Zn₃CoFe₂Sr₃As₆ (space group Pmmn, No. 59) by r2SCAN -> density 5.78 g/cm³, energy above competing phases 58 meV/atom, cohesive energy 3.42 eV/atom
HfMnSiH (space group Pnma), no spin by r2SCAN -> density 9.59 g/cm³, cohesive energy 4.60 eV/atom, states at Fermi level 0.278 per eV per atom